[DFT-r2SCAN] orthorhombic V4SiC2 [Cmcm], dilute Nb solute: heat of solution of Nb = -0.79 eV, heat of solution of Nb at saturation = -0.15 eV, change of volume by one atom of Nb = 4.7 Å³
[DFT-r2SCAN] rhombohedral Hf8C4N [R-3m], dilute Nb solute: heat of solution of Nb = 0.33 eV, heat of solution of Nb at saturation = 0.33 eV, change of volume by one atom of Nb = -2.6 Å³
[DFT-r2SCAN] beta-ZrSi, dilute Nb solute: heat of solution of Nb = -1.04 eV, heat of solution of Nb at saturation = 0.44 eV, change of volume by one atom of Nb = -5.1 Å³
[DFT-r2SCAN] monoclinic Hf3Zr2N4 [C2/m], dilute Nb solute: heat of solution of Nb = 0.67 eV, heat of solution of Nb at saturation = 0.67 eV, change of volume by one atom of Nb = -2.8 Å³
[DFT-r2SCAN] hexagonal Ti2SiC [P63/mmc], dilute Nb solute: heat of solution of Nb = -1.09 eV, heat of solution of Nb at saturation = 0.22 eV, change of volume by one atom of Nb = 2.0 Å³
[DFT-r2SCAN] CoNiSi4 [P4/mmm], dilute Nb solute: heat of solution of Nb = 0.53 eV, heat of solution of Nb at saturation = 1.82 eV, change of volume by one atom of Nb = 9.5 Å³